Q: What does r²SCAN give for a freestanding sheet of CdI2-type MgI2 (3-layer slab)?
A: The electron affinity is 2.50 eV.

Task: estimate the GGA-PBEsol result for the (100) surface of HfZrC (Pmn21) (5.0 Å film) (remark: doubtful: it includes the strain energy of another functional's geometry).
Answer: surface energy 2.73 J/m2